Simulation summary

Within DFT-PBEsol, an interstitial fluorine atom in Al₃Zr [#139] (ZrAl3 prototype, tI16) (remark: not checked against measurements) is found to have an E_f − E_f,min for F sites, Al-rich limit bounded by zero native defect formation energy of 1.22 eV, an E_f − E_f,min for F sites, Zr-rich limit bounded by zero native defect formation energy of 0.00 eV and a defect formation energy relative to the lowest-energy F site, with chemical potentials halfway between their extremes of 0.00 eV.